When K6Yb3P5S20 (C2/c, no. 15) is calculated with PBEsol, the heat of formation is -0.99 eV/atom.